Calculated properties

amorphous Ga-Zn mixed oxide with a molar Ga-to-Zn ratio of 1:2, Zn atom (neighbours O at 1.90, 1.96 and 2.09 Å; nearest metal Ga at 2.57 Å; 1.41 Å from the defect) at an O vacancy (charge +1; the missing O was bonded to 2 Ga and 1 Zn; nearest metals Zn at 1.4 Å, Ga at 2.1 Å, Ga at 2.5 Å, Ga at 2.7 Å and Ga at 3.3 Å) by LAK on r2SCAN geometries (remark: not checked against measurements; a learned potential made the glass; the isotropic part lacks core polarization; this form is never the stable one in HSE06) => isotropic part of the ⁶⁷Zn hyperfine interaction 102 MHz, ⁶⁷Zn hyperfine coupling A_xx (smallest-magnitude principal value) 88.0 MHz, intermediate-magnitude principal component of the zinc-67 hyperfine interaction 98.0 MHz, largest-magnitude principal value of the ⁶⁷Zn hyperfine tensor 119 MHz